DFT results

PBEsol gives diffusion of the interstitial F along the Σ3 (112)[1-10] symmetric tilt grain boundary in L12 Al3Sc (remark: not checked against measurements) an energy change on moving the defect from bulk Al3Sc to the boundary (negative if energetically favourable) of -1.01 eV.

PBEsol gives diffusion of the pair of substitutional Cl and a vacancy on Al sites along the coincidence interface of Al3Sc(111) with O-terminated α-quartz SiO2(0001) (matched at 3:4 surface cells, rotated by 30°, SiO2 strained by 1.7% and 1.7%) (remark: the same calculation in r2SCAN missed its lab check; an idealized interface; a lower structure may exist) an energy change on moving the defect from bulk Al3Sc to the boundary (negative if energetically favourable) of -4.25 eV.